r2SCAN, of the electrons alone predicts that ZnBe₂(BO₃)₂ in P1̄ has a birefringence δ of 0.058 and an optical refractive index of 1.745.
HSE06, of the electrons alone, at long wavelengths predicts that K₃Cl₂F₅ in P3̄m1 has a birefringence δ of 0.196 and an optical refractive index of 1.397.
r2SCAN, of the electrons alone, at long wavelengths predicts that NaAlB₂O₅ in P1 has a birefringence δ of 0.081 and an optical refractive index of 1.577.
r2SCAN, of the electrons alone gives β-Ga2O3 in C2/m a birefringence δ of 0.032 and an optical refractive index of 1.940. As measured, Ga2O3 (C2/m) has a refractive index of 1.9 (β, approximate, near infrared).